Calculated properties

formula, space group, case, method, result
B6N5P, P-62m, at 3 GPa, rev-vdW-DF2, calculated energy band gap 0.73 eV
vacancy-ordered double perovskite cesium hexachloroplumbate(IV), "Fm3̄m, no. 225", +2.25% [111] uniaxial strain, DFT-PBE, electron effective mass m* 0.65 m_0
RbNaPb₂I₆, "P4/mmm, no. 123", -, HSEsol, calculated energy band gap 1.43 eV
L10 NiZn, -, -, DFT-PBEsol, formation energy -0.27 eV per atom